Simulation summary

When an In atom (neighbours O at 2.08, 2.13, 2.15, 2.25 and 2.27 Å; nearest metal Ga at 2.85 Å; 2.31 Å from the defect) at an O vacancy (charge +1; the missing O was bonded to 1 In, 2 Ga and 1 Zn; nearest metals Ga at 1.8 Å, In at 2.3 Å, Zn at 2.7 Å, Ga at 2.8 Å and Zn at 3.2 Å) in a-InGaZnO (In:Ga:Zn = 1:4:1) is calculated with r2SCAN (remark: not checked against measurements; a learned potential made the glass; this method's Ga and In couplings were 30 to 70% too small in two measured radicals; the isotropic part lacks core polarization; this form is never the stable one in HSE06), the ¹¹⁵In hyperfine tensor average (Axx + Ayy + Azz)/3 is 999 MHz, the ¹¹⁵In HFCC (smallest-magnitude principal component) is 964 MHz, the principal value of A(¹¹⁵In) with the second-largest magnitude is 968 MHz and the largest-magnitude principal value of the ¹¹⁵In hyperfine tensor is 1067 MHz.
When Lu3Ir3Ga8 (Immm, no. 71) (crystal structure from r²SCAN, cell edges a, b, c in order of increasing length) is calculated with r²SCAN+SOC, the ballistic conductance per unit area across the (001) plane is 0.208 ×10¹⁵ S/m², the ballistic conductance per unit area across the (100) plane is 0.396 ×10¹⁵ S/m², the ballistic conductance per unit area across the (010) plane is 0.312 ×10¹⁵ S/m², the ballistic conductance per unit area across the (110) plane is 0.383 ×10¹⁵ S/m², the ballistic conductance per unit area across the (101) plane is 0.380 ×10¹⁵ S/m² and the ballistic conductance per unit area across the (011) plane is 0.296 ×10¹⁵ S/m².
We ran LDA on AlN (wurtzite), B content 16.7% of cation sites ((0001) film, -3% biaxial strain, one Al40B8N48 SQS) (remark: not checked against measurements; linear only in small strains) and found that its c-axis longitudinal acoustic velocity with piezoelectric stiffening is 11.12 km s⁻¹.
When thermal ALD of Al3Ta on Al-terminated Al3Ta(110) from TaCl5, then AlH(CH3)2 (doses: 10 Pa for 2 s then 100 Pa for 10 s, with 5 s purges) is calculated with a mean-field microkinetic model on optB88-vdW//rev-vdW-DF2 (worse than guessing on published processes) (remark: this model missed its lab check; saturation is unsure, as dense layers rebuild the surface; no growth of Al3Ta, with solid Ta2C favoured; that may be false, as this functional puts deposition too far uphill; not yet steady), the net Al loading per cycle at T = 100 °C is 0.00 atoms/nm² and the net Ta loading per cycle at T = 100 °C is 0.067 atoms/nm².